With HISS, we obtain for P on Si's site near the interface of SiO2 on Si(001) (model 3) (1.5 Å into the amorphous SiO2 from interface 2, at a site bonded to 4 O, Fermi level at the VBM of Si, against black P and Si) (remark: one site in one model; not checked against measurements) a defect formation energy in charge state +1 of 2.74 eV.

With HSE06 on r2SCAN+rVV10 geometries, we obtain for Zr-doped zinc-blende Zn$_{0.67}$Mg$_{0.33}$O (4.17% of cation sites) with 4.17% compensating cation vacancies (σ = 0, single SQS configuration, Zn$_{28}$Mg$_{16}$Zr$_{2}$O$_{48}$) (remark: not checked against measurements) a ΔE relative to wurtzite of 40.8 meV per formula unit.

With RPBE//r2SCAN+rVV10, we obtain for the reaction Mn(HCOO)2* → Mn vacancy + Mn(HCOO)2(g) at a top Mn atom (originally bonded to 5 Cl) on (10$\bar{1}$4)-oriented MnCl$_{2}$ surface (1.58 nm² supercell) (remark: not checked against measurements) an etch product desorption energy of 0.79 eV.

Calculations on an O atom (bonded to 1 In and 2 Ga at 1.83 to 2.13 Å) in amorphous 3:2:1 indium-gallium-zinc oxide (quenched sample no. 6, free of defects) with r2SCAN with semicore states (remark: such values missed their lab check; a learned potential made the glass) yield a ¹⁷O QCC (C_Q) of 5.72 MHz.

With HSE06, we obtain for Nb on Al's site in YAG (Y3Al5O12) (space group Ia-3d) (on the 16a site with 6 O neighbours at a mean 1.92 Å) a shortest Nb–O bond length, q = -1 of 2.17 Å, a magnitude of the Nb displacement from its lattice site for defect charge -1 of 0.11 Å, a shortest Nb–O bond length, q = -2 of 2.13 Å and a magnitude of the Nb displacement from its lattice site for defect charge -2 of 0.27 Å.

Calculations on Mn on In's site in bixbyite In2O3 (space group Ia-3) (on the In site with 6 O neighbours at a mean 2.18 Å, net spin 3 μB at charge +1 and 4 μB at charge 0, in a metastable form at charge 0) with r2SCAN (remark: one charge would lose its carrier to a band; the host also self-traps holes; from an extrapolated curve; such barriers missed their lab check, and real ones can be far lower) yield a nonradiative hole capture barrier in the Marcus approximation, charge state 0 before capture of 0.13 eV.

With rev-vdW-DF2, we obtain for Hf(CH3O)(MeCp)2(CH3)(NH3) adsorbed on Hf/N-terminated HfN(100) a Bader charge on the adsorbate (net) of -1.73 e, a work-function difference between the surface with and without the adsorbate, one adsorbate per 1.54 nm² of -0.64 eV and an upper end of the adsorbate's harmonic vibrational spectrum of 3443 cm⁻¹.

With r2SCAN with a full core hole, we obtain for an O atom (neighbours Zn at 1.94 Å (which has 3 O), Zn at 2.00 Å (4 O), Zn at 2.00 Å (4 O), Zn at 2.09 Å (4 O); 2.35 Å from the defect) at an O vacancy (charge +2; the missing O was bonded to 4 Zn; nearest metals Zn at 2.0 Å, Zn at 2.4 Å, Zn at 2.4 Å, Zn at 2.5 Å and Zn at 3.2 Å) in amorphous ternary oxide containing indium and zinc in a mole ratio of 1 to 5 (remark: such values missed their lab check; a learned potential made the glass; includes a lasting rearrangement of the glass) a shift in the O K-edge absorption threshold with respect to the same atom without the defect of -0.05 eV and an O K-edge absorption centroid shift relative to the same atom without the defect of -0.32 eV.